{"compound": "Ca1 Ga1 Ru1 Sr1", "space_group": "#6", "method": "r²SCAN", "V/N [Å^3/atom]": 31.1}
{"compound": "Al1 Ga1 Ir1 Pt1 Zr2", "space_group": "#38", "method": "GGA-PBEsol", "remark": "doubtful: it relaxed to a cell whose proportions differ from the given one's by over 8%", "V/N [Å^3/atom]": 16.6}
{"compound": "Ga1 Sc2 Sn3", "space_group": "#141", "method": "PET-MAD-S 1.6 (machine-learned potential)", "V/N [Å^3/atom]": 22.2}
{"compound": "In2 Rh1", "space_group": "#140", "method": "MACE-MPA-0 (machine-learned potential)", "V/N [Å^3/atom]": 20.7}
{"compound": "Ir2Al8Ge", "space_group": "C2/m", "method": "SevenNet-l3i5 (machine-learned potential)", "V/N [Å^3/atom]": 15.9}
{"compound": "C8 Ca1 La1 Y2", "space_group": "#74", "method": "GGA-PBEsol", "V/N [Å^3/atom]": 14.6}
{"compound": "Se8 Sn3 W1", "space_group": "#164", "method": "r2SCAN+rVV10", "V/N [Å^3/atom]": 25.4}
{"compound": "Cu2 Ge1 Se2 Te1", "space_group": "#36", "method": "GGA-PBEsol", "V/N [Å^3/atom]": 22.7}